First-principles data

Q: What does WC give for Sn (P4/nmm, No. 129) (remark: doubtful: this method may have relaxed the cell to another structure than the given one)?
A: The density of states within about 0.4 eV of the Fermi level is 0.528 states/eV per atom.

Task: estimate the PBE result for In₃YN₄ (C2/m, No. 12) (remark: doubtful: the gap is so narrow that the bands may be inverted).
Answer: electron effective mass 0.08 m_e

Task: estimate the PBE result for Mo3Fe3Ge2 (Pmmm) (-3% uniaxial strain along [100]).
Answer: magnetic moment 0.72 μB/atom

Task: estimate the PBE result for WGeSi₂O₈ (Pmmm, No. 47).
Answer: density of states within about 0.4 eV of the Fermi level 0.217 states/eV per atom

Task: estimate the GFN1-xTB (tight binding) result for zinc-blende GaN (F-43m) (+1.2% biaxial strain in the (110) plane).
Answer: energy relative to the unstrained cell 2.292 meV/atom and mean in-plane stress, positive in tension 2.320 GPa

Q: What does PBEsol give for Mg2Zn2SSe3 (P3m1) (-0.5% biaxial strain in the (0001) plane) (remark: without LO-TO splitting)?
A: The highest zone-center phonon is 342 cm-1.

Task: estimate the PBEsol result for Al₂InN₃ (Cm, No. 8).
Answer: electron effective mass 0.22 m_e

Task: estimate the PET-MAD-S 1.6 (machine-learned potential) result for a 2D slab of MoSe₂ (+3% in-plane biaxial strain).
Answer: energy relative to the unstrained cell 20.18 meV/atom and mean in-plane stress, positive in tension 3.196 N/m

Q: What does r²SCAN give for cubic perovskite BaMoO3 (Pm-3m) (+1% biaxial strain in the (110) plane)?
A: The volume is 13.4 Å³/atom.

Task: estimate the PBEsol result for TaNb5N6 (C2/m) (-1% biaxial strain in the (001) plane).
Answer: longest distance from N to its first shell of neighbours 2.298 Å and strain normal to the (001) plane 0.715 %

Task: estimate the PBE result for Fe₁₀Si₆C (P-31m, No. 162).
Answer: calculated gap between filled and empty bands at the mesh's k-points, which can be wider than the band gap (0 if under 0.1 eV) 0.00 eV

Task: estimate the PBE result for ordered CuIn₀.₅Ga₀.₅O₂ (P-3m1, No. 164).
Answer: shear modulus (Hill average) 41.68 GPa, Young's modulus (Hill average) 113.0 GPa, elastic constant C11 171.5 GPa, elastic constant C12 78.09 GPa and elastic constant C13 94.98 GPa

Task: estimate the rVV10 result for Ga₂NP (P-6m2, No. 187).
Answer: formation energy 0.33 eV/atom

Q: What does PBE give for NiBaOSe (Cmcm, No. 63)?
A: The density is 5.939 g/cm³, the mean distance to the nearest neighbour is 2.279 Å, the lattice constant a is 4.094 Å, the lattice constant b is 12.80 Å, the lattice constant c is 6.211 Å and the mean distance from the Ni site to its 2 nearest neighbours is 1.939 Å.

Task: estimate the PBE result for ordered Mg₀.₅Cd₀.₅Si₀.₅Ge₀.₅O₃ (R3, No. 146) (ε_biax = +0.75% in the (0001) plane) (remark: doubtful).
Answer: hole mass (harmonic mean over directions) 2.645 m_e

Q: What does HSE06 give for ordered MnSe₀.₅Te₀.₅ (P3m1, No. 156) (remark: not the ground state)?
A: The largest spin moment on one atom is 4.522 μB.

Task: estimate the PET-MAD-S 1.6 (machine-learned potential) result for WHfSbP (Imm2, No. 44) (ε_biax = +1.2% in the (001) plane).
Answer: volume 19.0 Å³/atom

Q: What does PBE give for a 2D slab of ordered Sn₀.₅Ge₀.₅O (uniaxial strain of +1.2% parallel to the shortest primitive vector)?
A: The transverse strain in the plane is 0.190 %.

Q: What does PET-OMat-S (machine-learned potential) give for NbHf₃O₈ (Amm2, No. 38) (uniaxial strain ε = -3% along [010])?
A: The volume is 11.1 Å³/atom.

Task: estimate the PBEsol result for half-Heusler FeNiSb (remark: not the ground state).
Answer: magnetic moment 1.13 μB/atom
Experimentally, it has a saturation moment per atom of 0.787 μB (C1_b half-Heusler).

Q: What does GFN1-xTB (tight binding) give for SiGe (P-6m2)?
A: The lowest optical phonon at the zone centre (negative if imaginary) is 47.41 cm⁻¹.

Q: What does LDA give for ordered CdS₀.₆Se₀.₄ (R3m, No. 160)?
A: The calculated band gap is 0.51 eV.

Q: What does PET-OMat-S (machine-learned potential) give for ordered TaSi₀.₇₅Ge₀.₂₅ (Pmmm, No. 47)?
A: The formation energy is -0.17 eV/atom.

Q: What does PBEsol give for a sheet of Ga2SeS?
A: The mean in-plane Young's modulus of the sheet is 77.15 N/m.

Task: estimate the WC result for Lu₂SbBi (R-3m, No. 166).
Answer: density of states within about 0.2 eV of the Fermi level 0.158 states/eV per atom and mean Fermi velocity 7.603 10⁵ m/s

Q: What does PBE0@PBE give for WMoO4 (Cm) (at 3 GPa)?
A: The calculated band gap is 2.22 eV.

Task: estimate the HSEsol result for AlB₅As₆ (Pm, No. 6).
Answer: calculated smallest direct gap 1.306 eV

Q: What does PBE+U give for MnCr₃Ag₄O₈ (C2/m, No. 12)?
A: The largest spin moment on one atom is 3.930 μB.

Task: estimate the PBE result for ZnSnSb2 (I-42d).
Answer: volume 32.7 Å³/atom

Q: What does r²SCAN give for TaNb2Mo3Co7 (R3m) (remark: doubtful)?
A: The volume is 13.4 Å³/atom.

Task: estimate the PBE result for Al₂CoNi (P4/mmm, No. 123).
Answer: density 5.988 g/cm³, mean distance to the nearest neighbour 2.484 Å, lattice constant a 2.892 Å, lattice constant c 5.689 Å and mean distance from the Ni site to its 14 nearest neighbours 2.665 Å

Q: What does r²SCAN+rVV10 give for TaTiSiGe (Pmm2, No. 25) (uniaxial strain ε = -2% along [010])?
A: The density of states within about 0.2 eV of the Fermi level is 0.441 states/eV per atom.